DFT results

PBEsol on HSE06 geometries run on α-quartz SiO2 (P3221), Cu_i–Al_Si pair, charge -1, spin 1/2, about C2 symmetry, nucleus: Al with 4 O at 1.69 to 1.75 Å, part of the defect, 2.7 Å from the atom with the most spin (remark: this charge is never the stable one) finished: ²⁷Al nuclear quadrupole coupling constant (NQCC) = -7.68 MHz, ∫(ρ↑ − ρ↓) dV over the atom's Voronoi cell = 0.002 electrons
r2SCAN+rVV10 on rescaled r2SCAN geometries run on AuAl2 (Fm-3m), V_Al–Cl complex (remark: not checked against measurements) finished: log₁₀(N_vac/N_host) for a trapped Cl fraction of 0.5 at T = 100 °C = -31.3, log₁₀(N_vac/N_host) for a trapped Cl fraction of 0.5 at T = 400 °C = -17.1, log₁₀(N_vac/N_host) for a trapped Cl fraction of 0.5 at T = 800 °C = -10.6
DFT-r2SCAN run on amorphous InGaZnO4 with a low mass density of 5.24 g cm⁻³, O atom (bonded to 2 In and 1 Ga; 2.79 Å from the defect) at an O vacancy holding one H (charge -1; as H on metal; the missing O was bonded to 2 Ga and 1 Zn; nearest metals Zn at 1.5 Å, Ga at 1.7 Å, Ga at 2.1 Å, In at 3.3 Å and In at 3.8 Å) (remark: such values missed their lab check; a learned potential made the glass; metals trap two of the electrons, and in HSE06 such forms are almost never as stable as charge +1) finished: oxygen-17 quadrupolar coupling C_Q = 3.62 MHz, EFG asymmetry parameter η = 0.89
r2SCAN+rVV10 run on Dy:HfO2 in the non-polar Pbcn phase, with Dy on 6.25% of cation sites and compensating V_O on 1.56% of O sites, relaxed lattice parameters and positions (zero stress), one Hf30Dy2O63 SQS, no configurational averaging finished: cell volume per cation = 36.37 Å3